DFT results

We ran PW6B95-D3(BJ)//ωB97X-D3(BJ) on the product complex of the gas-phase ligand exchange SiH2I2 + In(CH3)3 → SiHI2CH3 + InH(CH3)2 (singlet) (remark: not checked against measurements) and found that its ΔH(298 K) relative to separated reactants is -62.7 kJ/mol.
We ran r²SCAN-D4//ωB97X-D3(BJ) on the product complex of the gas-phase ligand exchange AlHCl2 + AlH3 → AlH2Cl + AlH2Cl (singlet) (remark: not checked against measurements) and found that its ΔH(298 K) relative to separated reactants is -136.6 kJ/mol.
When an intermediate of the gas-phase insertion NbF5 + SiHCl → Nb(SiHClF)F4 (singlet, with both the old and the new bonds, off the path) is calculated with PW6B95-D3(BJ)//ωB97X-D3(BJ) (remark: not checked against measurements), the ΔH(298 K) relative to separated reactants is -90.3 kJ/mol.
We ran ωB97M-V//ωB97X-D3(BJ) on the product complex of the gas-phase reaction Mo(N(CH3)2)4 + Si(OH)(NH2)3 → Mo(OSi(NH2)3)(N(CH3)2)3 + HN(CH3)2 (singlet; second reactant: a molecular model of a silanol on nitride; surface modeled: silicon nitride) (remark: not checked against measurements; spin-contaminated) and found that its ΔH(298 K) relative to separated reactants is -82.0 kJ/mol.
When an intermediate of the gas-phase ligand exchange TaH3Cp2 + AlCl3 → TaH3CpCl + AlCpCl2 (singlet, with both the old and the new bonds) is calculated with PBE0-D3(BJ)//ωB97X-D3(BJ) (remark: not checked against measurements), the ΔH(298 K) relative to separated reactants is 51.0 kJ/mol.
When the reactant complex of the gas-phase oxidative addition MoHCp(CO)2 + H2O → MoH2Cp(OH)(CO)2 (singlet) is calculated with PW6B95-D3(BJ)//ωB97X-D3(BJ) (remark: not checked against measurements), the ΔH(298 K) relative to separated reactants is -76.6 kJ/mol.
We ran PW6B95-D3(BJ)//ωB97X-D3(BJ) on the reactant complex of the gas-phase protolysis Mo((CH3)3CN)2(N(CH3)2)2 + CH3CH(CH3)OH → Mo(CH3CH(CH3)O)((CH3)3CN)2(N(CH3)2) + HN(CH3)2 (singlet) (remark: not checked against measurements) and found that its ΔH(298 K) relative to separated reactants is -30.6 kJ/mol.
When the reactant complex of the gas-phase ligand exchange TaCp(CO)4 + AlCl3 → TaCl(CO)4 + AlCpCl2 (singlet) is calculated with PW6B95-D3(BJ)//ωB97X-D3(BJ) (remark: not checked against measurements), the ΔH(298 K) relative to separated reactants is -76.9 kJ/mol.